PET-OMat-S+D3(BJ) (machine-learned potential) predicts that Al8Te4Se3S (P3m1) has a formation energy of -0.46 eV/atom.